With r2SCAN+U, we obtain for manganese(III) fluoride [C2/c] a m(Mn) of 3.30 μ_B. As measured, MnF3 (C2/c) has an ordered moment of 4 μB (monoclinic, for Mn, neutron diffraction).
Calculations on Ca2Cu2US5 [C2/m] with r2SCAN yield a m(U) of 1.93 μ_B.
With r2SCAN, we obtain for Fe13Ge2 [P-1] a m(Ge) of -0.10 μ_B.
With r2SCAN, we obtain for Pa2IrS6 [P21/c] a m(Ir) of 0.03 μ_B.
With r2SCAN, we obtain for Ba8Mg2In [Immm] a m(Mg) of 0.12 μ_B and a m(In) of -0.04 μ_B.
Calculations on SrGaF6 [Fm-3m] with r2SCAN yield a m(F) of 0.16 μ_B.
With r2SCAN, we obtain for Li2U2ZrS6 [C2/m] a m(U) of 2.39 μ_B and a m(Zr) of 0.23 μ_B.
Calculations on YbRuRhGe2 [I-4m2] with r2SCAN yield a m(Yb) of 0.20 μ_B.
Calculations on trimanganese silicide [Pmmn] with r2SCAN yield a m(Si) of -0.08 μ_B.
Calculations on Ag2FeO4 [Fddd] with r2SCAN+U yield a m(Ag) of -0.15 μ_B, a m(Fe) of 3.61 μ_B and a m(O) of 0.04 μ_B.
Calculations on Li2PaCoH8 [P2/m] with r2SCAN yield a m(Pa) of 0.97 μ_B and a m(Co) of 0.52 μ_B.
Calculations on Ni3Pd3Pt [R-3] with r2SCAN yield a m(Ni) of 1.03 μ_B, a m(Pd) of 0.27 μ_B and a m(Pt) of 0.37 μ_B.
Calculations on MoFeSb [F-43m] with r2SCAN yield a m(Mo) of 0.66 μ_B and a m(Fe) of 0.13 μ_B.
With r2SCAN+U, we obtain for AcUHfO6 [P-31c] a m(U) of 0.90 μ_B.
Calculations on ScZr2Fe9 [R-3m] with r2SCAN yield a m(Sc) of -0.53 μ_B and a m(Zr) of -0.74 μ_B.
Calculations on TlHg2PuBr8 [P-1] with r2SCAN+rVV10 yield a m(Pu) of 4.79 μ_B.